Computed values

| formula | symmetry | method | result |
|---|---|---|---|
| CoMnS4 | P21/c | r²SCAN | Co-3d N(EF) per eV per Co atom 0.96; Mn-3d N(EF) per eV per Mn atom 0.095; S-3p N(EF) per eV per S atom 0.081 |
| MgTiRhAl | F-43m | r²SCAN | average Bader volume of Mg 5.4 Å^3; average Bader volume of Ti 11.4 Å^3; average Bader volume of Rh 30.9 Å^3; average Bader volume of Al 12.7 Å^3 |